Q: What does r²SCAN give for rhombohedral ordered ZnGa0.5Al1.5O4 in R-3m, no. 166 ((0001)-plane biaxial strain: +1.2%)?
A: The strain perpendicular to the (0001) plane is -0.677 %.

Q: What does r2SCAN+D3(BJ) give for rhombohedral Al2NP in R3m, no. 160 ((0001)-plane biaxial strain: -2.4%)?
A: The strain perpendicular to the (0001) plane is 1.069 %.

Q: What does r2SCAN+D3(BJ) give for rhombohedral SnS2 in R-3m, no. 166 ((0001)-plane biaxial strain: -1.6%)?
A: The strain perpendicular to the (0001) plane is 1.136 %.

Q: What does r²SCAN give for rhombohedral NaLuS2 in R-3m, no. 166 ((0001)-plane biaxial strain: -1.5%)?
A: The strain perpendicular to the (0001) plane is 0.951 %.

Q: What does r²SCAN give for trigonal ZnS in P3m1, no. 156 ((0001)-plane biaxial strain: +0.8%)?
A: The strain perpendicular to the (0001) plane is -0.479 %.

Task: estimate the HSE06 result for rhombohedral ordered Mg0.25Cd0.75S0.25Se0.75 in R3m, no. 160 ((0001)-plane biaxial strain: -1%).
Answer: strain perpendicular to the (0001) plane 0.831 %

Q: What does r2SCAN+D3(BJ) give for rhombohedral Ca3Sb2S4Te2 in R-3m, no. 166 ((0001)-plane biaxial strain: +1.5%)?
A: The strain perpendicular to the (0001) plane is -1.328 %.

Q: What does r²SCAN give for rhombohedral ordered Cd0.5Zn0.5S0.75Te0.25 in R3m, no. 160 ((0001)-plane biaxial strain: -1%)?
A: The strain perpendicular to the (0001) plane is 0.682 %.

Task: estimate the r2SCAN+D3(BJ) result for ZrSn2Se4Te2 in P3m1 (+1.5% biaxial strain in the (0001) plane).
Answer: strain perpendicular to the (0001) plane -1.378 %